First-principles data

Task: estimate the GGA-PBEsol result for GaScN₂ (R3̄m).
Answer: second-order elastic constant C13 98.18 GPa, second-order elastic constant C33 449.2 GPa, second-order elastic constant C44 112.7 GPa, polycrystalline Poisson's ratio ν (Hill average) 0.250, polycrystalline longitudinal sound velocity 8.260 km s⁻¹ and polycrystalline shear wave velocity 4.771 km s⁻¹